crystal	symmetry	method	remark	E_mix (ref. Rb2In2PbSn and K2In2PbSn, both P4mm) [meV atom⁻¹]
ordered K0.5Rb1.5In2PbSn	No. 107	LDA	doubtful: it includes the strain energy of another functional's geometry	1.179